{"compound": "ordered In0.75Ga0.25Se", "space_group": "P3m1", "system": "neutral Ga monovacancy, supercell size: 32 atoms, reference: pure elements", "method": "PBE+D3", "remark": "doubtful: it includes the strain energy of another functional's geometry", "defect formation energy [eV]": 2.14}
{"compound": "zirconium silicate (ZrSiO4)", "space_group": "F-43m", "system": "neutral Si monovacancy, calculated in a cell of 24 atoms", "method": "PBE", "average outward displacement of the defect's nearest neighbors [angstrom]": -0.040, "maximum host-atom displacement Δr_max [angstrom]": 0.952}
{"compound": "TaWSi4", "space_group": "Cmmm", "system": "(0 1 0) face, 15.9 Å slab", "method": "PBE", "mean density of states in a window of roughly ±0.2 eV centred on E_F [states/eV per atom]": 0.334}
{"compound": "Si7C", "space_group": "P-43m", "system": "neutral antisite Si on the C sublattice, calculated in a cell of 32 atoms", "method": "optB88-vdW", "mean density of states in a window of roughly ±0.4 eV centred on E_F [states/eV per atom]": 0.029}
{"compound": "CsNa2BO3", "space_group": "Pmmn", "system": "(1 0 0) face, 5.9 Å slab", "method": "PBE", "ionisation energy [eV]": 2.75}
{"compound": "ordered Ta0.5Nb0.5N", "space_group": "P3m1", "method": "PET-MAD-S 1.6 (machine-learned potential)", "elastic constant C44 [GPa]": 184.4, "polycrystalline Poisson's ratio ν (Hill average)": 0.213}
{"compound": "Zr2Si", "space_group": "I4/mcm", "method": "PBE", "mean density of states in a window of roughly ±0.2 eV centred on E_F [states/eV per atom]": 0.501}
{"compound": "α-cesium chloride", "system": "(1 1 0) face, 8.4 Å slab", "method": "r2SCAN", "surface energy σ [J/m2]": 0.19}
{"compound": "W2S3Se", "space_group": "Pm", "system": "sheet, 1 layer", "method": "PBE+D3(BJ)", "cleavage energy E_cl [J/m2]": 0.54}
{"compound": "RbFe2As2", "space_group": "I4/mmm", "method": "PBEsol", "calculated E_g [eV]": 0.00, "experiment": "band gap = 0 eV (a metal, no gap)"}
{"compound": "ordered Ga0.8Al0.2As", "space_group": "Imm2", "system": "(1 0 0) face, 6.0 Å slab", "method": "HSE06@PBE", "electron affinity (EA) [eV]": 4.66}
{"compound": "ordered HgSe0.4Te0.6", "space_group": "C2", "system": "(1 0 0) face, 20.5 Å slab", "method": "PBE", "electron affinity (EA) [eV]": 5.18}